We ran PBEsol on the vacancy-Ge pair (Va_Co–Ge_Co) in hcp Co (lowest-energy structure on the migration pathway) and found that its local magnetic moment on the solute atom is -0.1 μ_B and its change in total magnetic moment due to the defect is -4.7 μ_B.